{"compound": "TbErCF₂", "space_group": "No. 156", "method": "r²SCAN", "heat of formation [eV atom⁻¹]": -2.74}
{"compound": "Pd3Pt2Ga2", "space_group": "C2/m", "method": "r²SCAN", "heat of formation [eV atom⁻¹]": -0.51}
{"compound": "Sc₃NbRh₄", "space_group": "No. 123", "method": "r²SCAN", "heat of formation [eV atom⁻¹]": -0.86}
{"compound": "Tm2(C2O4)3·6H2O", "space_group": "P-1", "method": "r2SCAN+rVV10", "heat of formation [eV atom⁻¹]": -1.56}